First-principles data

compound & symmetry & system & lab value & method & result \\
\hline
YAlN2 & P3m1 & +3% uniaxial strain along [1-100], other dimensions held & - & PET-OMat-S (machine-learned potential) & energy difference ΔE with respect to the unstrained lattice 7.184 meV/atom; applied uniaxial stress (σ > 0 for tension) 5.157 GPa \\
LiI & No. 164 & -1% uniaxial strain along [1-100] & unstrained LiI (NaCl structure, Fm-3m): band gap 6.1 eV & DD-r²SCANH & calculated band-gap energy 6.70 eV \\